Zr2HfN3 (space group P-3m1), on the lattice of Zr2TiN3; GGA-PBEsol; DOS within ~0.2 eV of E<sub>F</sub> 0.280 states/eV per atom; G<sub>H</sub> 191.8 GPa; VRH Young's modulus 487.2 GPa; second-order elastic constant C<sub>11</sub> 593.3 GPa; second-order elastic constant C<sub>12</sub> 199.7 GPa; second-order elastic constant C<sub>13</sub> 265.4 GPa
ZrCo<sub>2</sub> (space group Fd-3m); GGA-PBEsol; DOS within ~0.2 eV of E<sub>F</sub> 1.224 states/eV per atom
TlCrTe<sub>2</sub> (space group P4/mmm); GGA-PBEsol; DOS within ~0.2 eV of E<sub>F</sub> 0.467 states/eV per atom; average Fermi velocity 6.509 10⁵ m/s; spin polarisation in the vicinity of the Fermi level 24.35 %; maximum local spin moment 3.921 Bohr magnetons
SnCdGe<sub>2</sub>As<sub>4</sub> (space group Cm); WC; DOS within ~0.2 eV of E<sub>F</sub> 0.315 states/eV per atom
bcc Fe (space group Im-3m); RPBE; DOS within ~0.2 eV of E<sub>F</sub> 0.988 states/eV per atom; average Fermi velocity 3.779 10⁵ m/s; spin polarisation in the vicinity of the Fermi level 42.29 %; maximum local spin moment 2.306 Bohr magnetons; vs measured: ordered moment 2.2 μB (for Fe, polarized neutron diffraction)
WVS₄ (tungsten vanadium sulfide) (space group #187); PBE+D3(BJ); DOS within ~0.2 eV of E<sub>F</sub> 0.308 states/eV per atom; spin polarisation in the vicinity of the Fermi level -36.99 %; maximum local spin moment 0.691 Bohr magnetons
Be<sub>3</sub>InPBi<sub>2</sub> (space group P-6m2); revPBE; DOS within ~0.2 eV of E<sub>F</sub> 0.362 states/eV per atom
B2 ScAg (space group Pm-3m); GGA-PBE; DOS within ~0.2 eV of E<sub>F</sub> 0.870 states/eV per atom; average Fermi velocity 4.298 10⁵ m/s; G<sub>H</sub> 28.13 GPa; VRH Young's modulus 75.63 GPa; second-order elastic constant C<sub>11</sub> 100.7 GPa; second-order elastic constant C<sub>12</sub> 71.09 GPa
PtPd2NiSi4 (space group Pm); revTPSS; DOS within ~0.2 eV of E<sub>F</sub> 0.261 states/eV per atom
Mn6AlBSb (space group P-6), no spin; DFT-LDA; DOS within ~0.2 eV of E<sub>F</sub> 2.070 states/eV per atom
TaVW<sub>2</sub> (space group Pmmm), lattice fixed to that of TaTiW<sub>2</sub>; vdW-DF; DOS within ~0.2 eV of E<sub>F</sub> 1.010 states/eV per atom; average Fermi velocity 4.587 10⁵ m/s
W3Mn3B4 (space group Amm2); GGA-PBEsol; DOS within ~0.2 eV of E<sub>F</sub> 0.557 states/eV per atom; spin polarisation in the vicinity of the Fermi level 14.35 %; maximum local spin moment 1.842 Bohr magnetons
CSi<sub>7</sub> (space group R3); DFT-LDA (remark: doubtful); DOS within ~0.2 eV of E<sub>F</sub> 0.131 states/eV per atom
SeMoO<sub>6</sub> (space group P4/mmm); GGA-PBEsol; DOS within ~0.2 eV of E<sub>F</sub> 0.525 states/eV per atom
CuAl<sub>3</sub> (space group P6<sub>3</sub>/mmc); GGA-PBEsol; DOS within ~0.2 eV of E<sub>F</sub> 0.423 states/eV per atom
TiWO<sub>4</sub> (space group I-4m2), (001) in-plane biaxial strain of -0.75%; r²SCAN+rVV10; DOS within ~0.2 eV of E<sub>F</sub> 0.282 states/eV per atom